Calculated properties

Crystal  Case  Theory  Remark  Result  observed
AlSb  Se replacing Sb (Se(Sb))  HSE  spin-orbit coupling matters here, and is left out; this method missed its lab check  trap level Et − Ev (+/0) 1.56 eV; trap depth Ec − Et (+/0) 0.20 eV  AlSb (F-43m): defect level below the conduction band = 0.147 eV (for Se, donor), defect level below the conduction band = 146.5 meV (for Se, donor, ground state, measured transition plus calculated 2p± binding energy, far-infrared absorption)
a-GaZnO (Ga:Zn = 2:1)  O atom (bonded to 3 Ga; 3.33 Å from the defect) at an O vacancy (charge +2; the missing O was bonded to 2 Ga and 1 Zn; nearest metals Ga at 1.9 Å, Ga at 2.1 Å, Zn at 2.5 Å, Ga at 3.4 Å and Ga at 3.5 Å)  HSE06 on r²SCAN geometries  such values missed their lab check; a learned potential made the glass  oxygen-17 quadrupolar coupling C_Q 4.61 MHz  -
Sb on Si's site near the interface of SiO2 on Si0.75Ge0.25(001) strained to Si  1.7 Å into the amorphous SiO2 from interface 1, at a site bonded to 4 O  HSE  one site in one model; includes a wider rearrangement of the stack; this method missed its lab check; includes rebonding  configuration coordinate displacement ΔQ for the 0/-1 transition 15.5 amu^½ Å  -
otherwise hydrogen-covered germanium (110) surface  reaction I* + H* → HI(g) (recombinative desorption) at two bonded surface atoms (Ge-I and Sn-H), lateral cell area of 1.36 nm²  rev-vdW-DF2//r²SCAN+rVV10  r2SCAN+rVV10 missed its lab check on barriers  Ea 1.29 eV; energy barrier of the reverse surface reaction, from adsorbed products 0.11 eV; effective energy barrier including the desorption step (largest climb from any state to any later state) 1.50 eV  -
single O atom inserted into amorphous TaB2  in one cell, at the most stable site, with nearby atoms B 1.48, Ta 2.08, Ta 2.14, Ta 2.19 Å away, without zero-point energy  RPBE on rescaled r²SCAN geometries  not checked against measurements; a learned potential made the glass  dissolution energy per atom from gaseous triplet O2 at the most stable site -2.10 eV  -
supported Ru_4 cluster on surface-fluorinated α-Al2O3(0001) carrying 15.3 bridge-bonded F atoms/nm²  adsorption only, no surface reaction  rev-vdW-DF2  the same calculation in r2SCAN+rVV10 missed its lab check; its magnetic state differs between methods  energy of the heaped or upright form relative to the flat-lying form -0.05 eV  -
atomic layer deposition (thermal) of nickel on Ni(111) from the diazabutadiene complex Ni(iPr-dad)2 and then N2H4  doses: 10 Pa for 2 s then 100 Pa for 10 s, with 5 s purges, iPr-dad: 1,4-diisopropyl-1,4-diazabutadiene  a mean-field microkinetic model on r²SCAN+rVV10//rev-vdW-DF2 (worse than guessing on published processes)  this model missed its lab check; the model has no sink for the precursor's carbon, so any that stays limits growth; saturation is unsure, as dense layers rebuild the surface; no growth of Ni, with solid C favoured; that may be false, as this functional puts deposition too far uphill  net Ni gain per ALD cycle at a substrate temperature of 100 °C 0.00 atoms/nm²; net Ni gain per ALD cycle at a substrate temperature of 200 °C 0.10 atoms/nm²  -
CH3CHI* → CH2CHI* + H* on Cu(111)  -  optB88-vdW//rev-vdW-DF2  the same calculation in rev-vdW-DF2 missed its lab check; only an estimate, as no saddle converged; further bonds break past the saddle  forward barrier Ea,fwd, referenced to the adsorbed reactant 1.47 eV  -
Al0.75Sc0.25N in the flat-layer P6_3/mmc-type hexagonal structure (planarity imposed), with Ca on 8.33% and Ti on 8.33% of cation sites  fully relaxed Al28Sc12Ti4Ca4N48 supercell, one special quasi-random structure  LDA  not checked against measurements  relative energy (wurtzite phase = 0) 35.8 meV per formula unit  -
a-InZnO (In:Zn = 5:1)  In atom (with a share of the trapped electrons; neighbours O at 2.14, 2.21, 2.22 and 2.32 Å; nearest metal In at 2.85 Å; 2.85 Å from the defect) at interstitial H (charge -1; as a hydroxyl; nearest metals Zn at 2.5 Å, In at 2.6 Å, In at 2.9 Å, In at 2.9 Å and In at 3.0 Å)  HSE06 on r²SCAN geometries  such values missed their lab check, which had only other elements; a learned potential made the glass; it may ionize in a larger cell; metals trap two of the electrons, and in HSE06 such forms are almost never as stable as charge +1  quadrupole coupling constant C_Q of ¹¹⁵In -215 MHz; electric-field-gradient (EFG) asymmetry η 0.55  -
amorphous In-Ga-Zn oxide (In:Ga:Zn = 1:1:4)  Zn atom (bonded to 4 O; 3.33 Å from the defect) at an O vacancy (charge +2; the missing O was bonded to 2 In and 2 Zn; nearest metals Zn at 2.2 Å, Zn at 2.2 Å, Ga at 2.7 Å, In at 2.8 Å and In at 2.9 Å)  r²SCAN  such values missed their lab check; a learned potential made the glass  ⁶⁷Zn NMR quadrupolar coupling parameter C_Q 25.0 MHz; electric-field-gradient (EFG) asymmetry η 0.69  -
the reaction RhCp(CO)2(g) + 29/2 O3(g) → Rh(s) + 7 CO2(g) + 29/2 O2(g) + 5/2 H2O(g)  -  ωB97M-V with measured sublimation enthalpies  this method missed its lab check  ΔH_298K for the reaction -60.40 eV  -
regular Hf–O bond near the HfO2/Si(001) interface  1.7 Å into the amorphous HfO2 from interface 1, the upper (001) face of Si against HfO2, total charge 0, reaction: among the atoms of Hf-O + HF, a step that breaks Si-O, O-Hf, O-H and Hf-F and forms Si-F, O-H and O-Hf  HSE  one path at one site in one model; not checked against measurements  energy of reaction (final minus initial state) 1.45 eV  -
interstitial O in amorphous InGaZnO4 (cooled at 270 K/ps)  at a site where it rests at charge 0 as a peroxide ion, with O bonded to Zn at 2.01 Å, Zn at 2.05 Å, In at 2.34 Å, and O bonded to Zn at 2.06 Å, Ga at 2.14 Å  HSE06 (relaxed in HSE06)  a learned potential made the glass; not checked against measurements, and a related check on crystals missed; one site in one model; includes a lasting rearrangement of the glass; a lower form of another sort isn't counted  trap depth Ec − Et (0/-) 0.55 eV; trap level Et − Ev (0/-) 1.92 eV  -
amorphous In2O3  reaction In-O + H2 → In-H + H-O of one molecule with one In-O bond, mean over 3 typical bonds  PBE0-D3(BJ) on r²SCAN+rVV10 geometries  the same calculation in r2SCAN+rVV10 missed its lab check on reaction energies; a learned potential made the glass; the search is unsure in glasses with a metal; reducing the cations instead may be far more favourable  overall reaction energy from the free gas molecule and guest-free glass to the product (negative if downhill) 1.00 eV  -
Si-doped rutile GeO2 (P42/mnm) with 6.25% of the Ge sites substituted (2.2×10²¹ cm⁻³)  periodic dopants in the neutral charge state, lattice vectors of the r2SCAN-relaxed undoped host, spin-orbit effects omitted  LAK on r²SCAN geometries  not checked against measurements  conduction electron group velocity as a fraction of the undoped band's at the filling level for one electron per dopant atom, corrected for folding by the dopant superlattice 0.99; spectral weight of the unfolded conduction band at the level corresponding to one electron per dopant 98 %; fraction of conduction-band weight on silicon at the level one electron per dopant would fill to 1.0 %; conduction-band character from the original atom on the dopant site before substitution, at the one-electron-per-dopant Fermi level 3.4 %  -